| crystal | system | functional | remark | result |
|---|---|---|---|---|
| Si on Hf's site near the interface of monoclinic HfO2(001) on amorphous SiO2 | 5.8 Å into the monoclinic HfO2 from interface 1, at a site bonded to 7 O | r2SCAN meta-GGA | one site in one model; the same calculation in HSE06 missed its lab check | trap energy above the monoclinic HfO2 valence band, 0/-1 transition 4.08 eV; trap energy above the monoclinic HfO2 valence band, -1/-2 transition 4.29 eV |
| antiferrodistortive STO | Mn dopant on a Ti site (MnTi), charge 0, spin 3/2, about C1 symmetry, nucleus: Sr with 12 O at 2.67 to 2.88 Å, 3.34 Å from the atom with the most spin, mean of 6 alike | DD-PBE0 on HSE06 geometries | some of the distortion may be the host's own; its structure isn't quite that of the measured centre | nuclear quadrupole coupling constant of ⁸⁷Sr 2.53 MHz; net unpaired spin inside the atomic Voronoi polyhedron 0.002 electrons |